DFT results

aqueous reaction Si(NH2)2(OH)-NHSiH3 + OH⁻ (Si–N scission, SiN_x cluster model), explicit solvation by 4 further H2O, 1 mol dm⁻³ etchant, by an associative mechanism; r2SCAN-D4/SMD//B3LYP-D4 (remark: this method missed its lab check); G_rel of the 4th intermediate (adduct, 25 °C, separated reactants as reference): 17.5 kJ/mol; ΔG of the fifth intermediate (adduct) vs. separated reactants at 25 °C: 19.2 kJ/mol; free-energy change at 25 °C on going from the separated reactants to the sixth transition state (cleavage of the Si-N bond): 20.4 kJ/mol; Gibbs energy ΔG of the post-reactive complex relative to the reactants at infinite separation (25 °C): -35.8 kJ/mol
aqueous-phase Si–O bond cleavage by H2O, aided by H3PO4, in the SiO_xN_y model cluster Si(NH2)2(OH)-OSiH3, explicit solvation by 3 further H2O, 1 mol dm⁻³ etchant, by an associative mechanism; PBE0-D3(BJ)/SMD//B3LYP-D4 (remark: this method missed its lab check); G_rel of the 4th intermediate (adduct, 25 °C, separated reactants as reference): -59.6 kJ/mol
wet OH⁻ etch of the Si-O bond of SiF3-OAl(OH)3⁻ (Al-silicate cluster), explicit solvation by 3 further H2O, 1 mol dm⁻³ etchant, by an associative mechanism; ωB97M-V/C-PCM//B3LYP-D4 (remark: this method missed its lab check; continuum solvation is poor at so high a charge; includes the metal's uptake of water; the metal may hold too few waters; forms with a further bridge, which can be much lower, were left out); G_rel of the 4th intermediate (adduct, 25 °C, separated reactants as reference): 7.9 kJ/mol; ΔG of the fifth intermediate (adduct) vs. separated reactants at 25 °C: -14.7 kJ/mol; free-energy change at 25 °C on going from the separated reactants to the sixth transition state (cleavage of the Si-O bond): 4.9 kJ/mol; Gibbs energy ΔG of the post-reactive complex relative to the reactants at infinite separation (25 °C): -31.3 kJ/mol